* Cu (Fm-3m), free-standing 0.88 nm thick (110) film, 7 atomic layers: r2SCAN (remark: not checked against measurements) per-atom excess energy E_exc vs. bulk (0 K) 0.288 eV atom⁻¹, surface excess energy based on nominal area at 0 K 1.79 J/m2
* CaCu5-type Cu5Y, Fuchs–Sondheimer p = 0, no grain-boundary scattering, averaged over orientations: PBEsol + a Boltzmann size-effect model (remark: not checked against measurements; its bulk resistivity comes from a calculation that missed its lab check) thin-film resistivity at 295 K and 5 nm thickness 22.0 micro-ohm cm, thin-film resistivity at 295 K and 10 nm thickness 16.6 micro-ohm cm, thin-film resistivity at 295 K and 20 nm thickness 13.7 micro-ohm cm, thin-film resistivity at 295 K and 50 nm thickness 12.0 micro-ohm cm
* oxidation of the Ge–Si bond in the SiGe cluster model GeH(SiH3)F-SiH3 by HO2⁻ in water, 3 more waters included explicitly, 1 mol dm⁻³ etchant, oxidation proceeds stepwise: ωB97M-V/SMD//B3LYP-D4 (remark: this method missed its lab check; the change with temperature is unreliable; ωB97M-V's barriers for Ge and SiGe are far above those from measured etch rates) Gibbs energy of activation at 80 °C taken as the largest increase from the reactants or any preceding minimum on or off the reaction path 41.9 kJ/mol, log10 of the per-bond transition state theory rate in s⁻¹ at 80 °C in 1 M etchant 6.7
* palladium (Pd) (Fm-3m), interstitial O diffusion: r²SCAN + harmonic transition-state theory (remark: this method missed its lab check on diffusivities; run without spin, though r2SCAN would give the crystal moments) common logarithm of the diffusion constant in m² s⁻¹ at 100 °C -16.7, common logarithm of the diffusion constant in m² s⁻¹ at 400 °C -12.1, common logarithm of the diffusion constant in m² s⁻¹ at 800 °C -9.9, apparent activation energy of the diffusion coefficient at 400 °C 0.77 eV, common logarithm of the diffusion frequency factor D₀ in m²/s at 400 °C -6.3
* platinum monosilicide (PtSi) (Pnma), Cl substituting for Pt in an off-center position: r²SCAN + defect scattering theory (remark: not checked against measurements; the crystal distorts easily, so it may depend on the cell; may depend on the cell's size; another form has nearly the same energy) direction-averaged residual resistivity per atomic percent in the dilute limit 52.1 μΩ cm per at.%
* reaction 3 MoH2Cp2(g) + SiH3N(CH3)2(g) → Mo3Si(s) + 6 CpH(g) + CH3NCH2(g) + 2 H2(g): ωB97M(2) with measured sublimation enthalpies and rev-vdW-DF2's formation energy of the solid (remark: the same calculation in ωB97M-V missed its lab check) enthalpy change of the reaction at 298 K 0.82 eV
* wurtzite-phase ZnO(0001) ALD starting surface with 5.6 bridging hydroxyls (OH) per nm², reaction O-H* + WF6 → O-WF5* + HF (first ligand exchange), surface cell area 1.08 nm²: RPBE//r²SCAN+rVV10 (remark: r2SCAN+rVV10 missed its lab check on barriers; a higher saddle may lie on the way; a more strongly bound state lies off this path; other bonds change too; the polar slab has an unscreened field) ΔE‡ (from the adsorbed state) 1.73 eV
* TiO2 (amorphous), one He atom, closest guest–host pair He···O at 2.04 Å, in one cell's bottleneck, bounded by a ring of 5 Ti plus 5 O and centred 1.73 Å from the nearest atom of the glass without the guest: r²SCAN+rVV10 (remark: a learned potential made the glass) diffusion jump length λ 3.8 Å, net displacement of the most displaced host atom in the barrier-crossing event 0.2 Å, hopping barrier for that one jump from its shallower minimum, using coarser settings 0.64 eV, activation energy for that single hop out of the deeper well (coarser computational settings) 0.71 eV
* the gas-phase dissociation GaCl3(CO) → GaCl3 + CO: CCSD(T)//ωB97X-D3(BJ) (remark: not checked against measurements) D_0 0.30 eV
* aluminium nitride (AlN) (P63mc), ordered alloy with Sc substituting for 1 of 8 Al atoms, WZ structure, P3m1 Al7ScN8 cell, charge state q = 0, tension ∥ [0001], other σ_ij = 0: r2SCAN transverse strain perpendicular to the loading direction and to [2-1-10] at 15% tensile strain -2.0 %, transverse strain perpendicular to the loading direction and to [2-1-10] at 15.6% tensile strain -2.0 %, transverse strain perpendicular to the loading direction and to [2-1-10] at 16% tensile strain -2.0 %
* 2H-MoSe2 (P63/mmc), N on Se's site: DD-RSH-CAM (remark: this method missed its lab check) maximum stable charge state, q_max 0.00 e, lowest thermodynamically stable charge state -1 e
* clean Si(001)-2×1 having a lone antimony atom in the subsurface position just under the site, reaction AsH3(g) → AsH2* + H* (dissociative adsorption) at the two atoms of one dimer (bare Si and bare Si), surface cell area 2.36 nm²: transition-state theory on HSE06-D3(BJ)//r²SCAN+rVV10 (remark: r2SCAN+rVV10 missed its lab check on barriers; its electronic state is in doubt) log10 of the rate coefficient in s⁻¹ for crossing the barrier out of the adsorbed state at 1000 °C 10.0
* anatase TiO2 with 2 La for Ti and 2 interstitial Li in 8 formula units, lowest arrangement found, stress-free, space group P-1, the ideal anatase cell's axes a ≤ b: r²SCAN+rVV10 (remark: not checked against measurements; the anatase cell is partly reconstructed) a-axis lattice constant 3.759 Å, unit-cell edge length b 3.845 Å, c lattice parameter 11.201 Å, volume per formula unit 39.60 Å3, largest deviation of α, β or γ from 90° 11.5 degrees
* ordered Sc0.125Al0.875N (Cm), Ni dopant on an Al site (NiAl), atomically ordered alloy, substitution at the 2a Wyckoff site, 4 neighbouring N atoms, average site–N distance 1.91 Å: DD-RSH-CAM (remark: this method missed its lab check on levels) PL FWHM (300 K, electron capture, initial charge 0) 0.66 eV
* InGaZnO4 in a low-density amorphous state at 5.53 g/cm³, O atom (neighbours Ga at 1.84 Å (which has 4 O), Zn at 1.96 Å (4 O), In at 2.15 Å (5 O)), sample 4, generated by quenching, no defect introduced: r²SCAN ΔSCF (remark: not checked against measurements; a learned potential made the glass) XPS chemical shift ΔE_b of the O 1s level relative to its mean in the defect-free film -0.37 eV
* gas-phase abstraction pathway from SiF4 + CH3 to SiF3 + CH3F: transition-state theory with Eckart tunneling on PBE0-D3(BJ)//ωB97X-D3(BJ) base-10 logarithm of the limiting high-pressure rate constant k_∞ in cm³ molecule⁻¹ s⁻¹ at 100 °C -47.6, base-10 logarithm of the limiting high-pressure rate constant k_∞ in cm³ molecule⁻¹ s⁻¹ at 200 °C -40.1, base-10 logarithm of the limiting high-pressure rate constant k_∞ in cm³ molecule⁻¹ s⁻¹ at 300 °C -35.2, base-10 logarithm of the limiting high-pressure rate constant k_∞ in cm³ molecule⁻¹ s⁻¹ at 400 °C -31.7